DFT results

- Sr2SbH (P4/nmm): hybrid DFT (HSE06) theoretical band gap 1.45 eV
- K2PtCl6-type HfRb2Cl6: hybrid DFT (HSE06) theoretical band gap 5.42 eV
- ordered ZrSe0.5S2.5 (Pm): r2SCAN+rVV10 theoretical band gap 1.28 eV
- Ca3Te2S (C2/c): r2SCAN+rVV10 theoretical band gap 1.90 eV
- MgSnP2 (I-42d): HSE06+D3 theoretical band gap 2.26 eV
- cyclododecasulfur (S): HSE06+D3 theoretical band gap 3.10 eV; vs experimental value: S (Fddd): band gap 2.65 eV (298 K)
- Cu2SiTe3 (Imm2): DFT (r2SCAN) theoretical band gap 0.00 eV
- AlZn2AgSe4 (I-4): hybrid DFT (HSE06) theoretical band gap 2.14 eV
- Zr3Sc2N4 (P-3m1): DFT (PBEsol) theoretical band gap 0.00 eV
- full-Heusler InZrNi2: DFT (r2SCAN) theoretical band gap 0.00 eV
- Ga2MgSiN4 (I-42m): DD-RSH-CAM with spin-orbit coupling theoretical band gap 4.83 eV
- AlHg2AgSe4 (I-42m): hybrid DFT (HSE06) theoretical band gap 0.99 eV
- KGe2N3 (Cmc21): DD-RSH-CAM with spin-orbit coupling theoretical band gap 3.91 eV
- Cu2GeSeS2 (Cc): r2SCAN+rVV10 theoretical band gap 0.33 eV
- calcium ferrite-type MgAl2O4 (Pnma): DD-r2SCANH theoretical band gap 9.18 eV
- SrLa3MgAlO8 (Amm2): hybrid DFT (HSE06) theoretical band gap 4.20 eV